DFT results

Q: What does vdW-DF-C09 give for a neutral Mg-on-Pd antisite in MgPd2Ga in P4/mmm (32-atom cell)?
A: The density of states N(E) averaged over approximately E_F ± 0.4 eV is 0.373 states/eV per atom.

Task: estimate the r²SCAN result for a (110) slab of AgAuMg2 in Fm-3m (6.9 Å thick film).
Answer: work function Φ 4.02 eV

Task: estimate the r²SCAN result for Ni substituting for Fe (site 1 of 2) in Fe3O4 in Amm2 (1 in 18).
Answer: lattice parameter along the a axis 9.852 angstrom, b-axis lattice constant 2.794 angstrom, c 9.799 angstrom and relative change in volume per atom 0.273 %

Task: estimate the DD-RSH-CAM result for a rhodium-on-magnesium substitution in zinc blende magnesium selenide (dopant: Rh, 3.7%).
Answer: theoretical max. energy gap near E_F 3.702 eV, theoretical highest occupied to lowest unoccupied eigenvalue gap 3.702 eV, total magnetization of the cell 3 μ_B and maximum atom-resolved spin moment 2.142 μ_B
As measured, undoped MgSe (zinc blende, F-43m) has a band gap of 4.05 eV (300 K).

Task: estimate the SCAN+rVV10 result for a (110) slab of barium polonide in Fm-3m (5.0 Å thick film).
Answer: valence band maximum below the vacuum level 4.53 eV

Task: estimate the HSE result for In2PSb in C2.
Answer: E_f -0.25 eV per atom

Task: estimate the GGA-PBEsol result for the (101) surface of VWSn in I4/mmm (12.5 Å film).
Answer: work function Φ 4.02 eV

Task: estimate the HISS result for Ag2KRb3Sb2 in Pm.
Answer: theoretical max. energy gap near E_F 1.802 eV and theoretical highest occupied to lowest unoccupied eigenvalue gap 1.802 eV